r²SCAN gives the (110) facet of P₃N₅ (phosphorus(V) nitride) [Pna2₁, #33] (remark: may be polar) an E_surf of 1.39 J/m^2. r²SCAN predicts that ordered In₀.₂₅Al₀.₇₅P [P4̄3m, #215] has an E_f of -0.64 eV/atom. r²SCAN predicts that MnIr₃O₈ [Immm, #71] has an E_f of -1.19 eV/atom. r²SCAN predicts that Y2Th2Cr8Al5GeC6 [Amm2] has a B_0 of 122 GPa. r²SCAN gives NaZnFeO3 [Cc] a cell volume per atom of 12.9 Å3/atom. AFQMC on cohesion (against r2SCAN) predicts that K2NiF4-type Sr₂ZrO₄ has an AFQMC correction to the cohesive energy of -0.02 eV/atom. r2SCAN+rVV10 predicts that Rb₃Li₃CdCoMnSe₆ [C2/m, #12] has a modulus of rigidity (G) of 17 GPa and an elastic modulus of 41 GPa. r2SCAN+rVV10 predicts that Sb₄B₁₉O₂N₁₇Br₅F [P1, #1] has a cell volume per atom of 14.1 Å3/atom. r²SCAN predicts that the (111) surface of Co6RhPd [Fm-3m] has an E_surf of 2.09 J/m^2. r²SCAN gives LiAl(SeO₄)₂ [P4̄, #81] a modulus of rigidity (G) of 10 GPa and an elastic modulus of 24 GPa. r2SCAN+U predicts that TiGeO₂ [P2/m, #10] has a cell volume per atom of 15.6 Å3/atom. r²SCAN gives the (202̄1) facet of MnGe (manganese monogermanide) [P6/mmm, #191] an electron work function of 4.42 eV. r2SCAN+U gives InTiF₄ [Pnma, #62] a density of 4.06 g/cm^3 and an E_hull (compound itself excluded from the hull) of 16 meV/atom. r²SCAN predicts that Ni₃Fe₅AlCr₃O₁₅N [Cm, #8] has a cell volume per atom of 10.1 Å3/atom. HSE06 predicts that ZnP₄ (zinc tetraphosphide) [P2₁/c, #14] has a bulk modulus calculated with the HSE06 hybrid functional of 66 GPa, a HSE06 shear modulus G of 40 GPa and a modulus of elasticity (HSE06) of 100 GPa. r2SCAN+rVV10 gives SnTaO4 [C2/c] an E_f of -2.58 eV/atom. r²SCAN gives AuScO [P1̄, #2] an E_f of -2.35 eV/atom. r²SCAN gives Rb₂KZrSeIF₄ [I4mm, #107] a net magnetization of 0.00 μ_B/atom. diffusion Monte Carlo on cohesion (with LDA's fixed nodes) gives Mg₂SeBr₂ [R3̄m, #166] a DMC atomization energy per atom of 3.37 eV/atom. r²SCAN gives Y₄B₃ [P2₁/c, #14] a net magnetization of 0.00 μ_B/atom. r²SCAN predicts that W₄CrFePtCu [P1̄, #2] has an E_f of -0.03 eV/atom. r²SCAN gives ZnMoN₂ [R3m, #160] an E_f of -0.43 eV/atom. r²SCAN gives In₂Ge₃N₄ [P2₁/m, #11] a density of 6.08 g/cm^3, an E_hull (compound itself excluded from the hull) of 30 meV/atom, a cohesion energy of 4.05 eV/atom and a N(E_F) of 0.10 per eV per atom. r2SCANh gives Na₂CoAlO₄ [P2/m, #10] a theoretical bandgap of 3.43 eV.